{"compound": "Ac2NTe", "space_group": "P4/nmm", "method": "DFT (PBEsol)", "shear modulus [GPa]": 25, "Young's modulus [GPa]": 65}
{"compound": "Ti3GaN", "space_group": "Cmcm", "method": "r2SCAN meta-GGA", "shear modulus [GPa]": 114, "Young's modulus [GPa]": 279}